DFT results

| Formula | Symmetry | System | Theory | Remark | Substitutional energy [eV] |
|---|---|---|---|---|---|
| cobalt monoselenide (CoSe) | - | Te(Se) center in a sheet, 1 in 18 | SOGGA | - | 0.45 |
| orthorhombic BaAu2GaGe | No. 67 | Cu(Ga) center, 1 in 6 | PBEsol | doubtful | 0.96 |
| tetragonal Hf4RhAu | No. 123 | Ti(Hf) center (13-fold site), 1 in 16 | rev-vdW-DF2 | doubtful: it includes the strain energy of another functional's geometry | 0.24 |
| rhombohedral CoOsF6 | No. 148 | Cr(Co) center, 1 in 4 | r2SCAN | doubtful: two programs disagree under PBEsol | -2.41 |
| orthorhombic Zr4SiC2 | No. 63 | Cl(C) center, 1 in 8 | r2SCAN+SOC | doubtful: it includes the strain energy of another functional's geometry | 0.16 |
| rhombohedral Li2CaMgCl6 | No. 146 | Zn(Mg) center, 1 in 4 | PET-OMat-S (machine-learned potential) | - | 2.44 |
| orthorhombic La2Pd3AgP4 | No. 21 | Cu(Pd) center (4-fold site), 1 in 9 | HSE06 | - | 0.87 |
| tetragonal Ba2CuO4 | No. 139 | Co(Cu) center, 1 in 5 | r2SCAN+rVV10 | doubtful: it includes the strain energy of another functional's geometry | -2.16 |
| trigonal Y6CoSn2 | No. 157 | Al(Sn) center, 1 in 6 | r2SCAN | - | 1.21 |
| hexagonal tungsten silicide | No. 180 | Rh(W) center, 1 in 9 | SevenNet-0 (machine-learned potential) | - | -0.31 |
| Mg2SiO4 | Cmc21 | Te substituting for Mg (4-fold site), 1 in 20 | HSE06 | - | 9.40 |
| tetragonal Ca8Bi5S | No. 82 | Pb(Bi) center (site 1 of 2), 1 in 10 | HSE06 | doubtful: it includes the strain energy of another functional's geometry | 1.22 |
| In2Al2AsSb3 | Cm | Ge substituting for As (next to 3 Al and 1 In), 1 in 6 | PBEsol | doubtful | 0.80 |
| ScHfPt4In2 | P-6m2 | W substituting for Hf, 1 in 4 | HSE06 | - | 3.80 |
| hexagonal BaPd2Cu3 | No. 191 | Ag(Pd) center, 1 in 12 | MACE-MPA-0 (machine-learned potential) | - | 0.62 |
| Cu3PS4 | Pmn21 | Sn substituting for Cu (site 1 of 2), 1 in 12 | PBEsol | - | 1.78 |